DFT results

Ba₃Sr₅Mg in Imm2, #44, +0.75% (010) biaxial strain
functional: DFT (r2SCAN)
maximum first-shell Mg–neighbour separation r_max: 3.964 Å
lattice strain perpendicular to the (010) planes: -0.717 %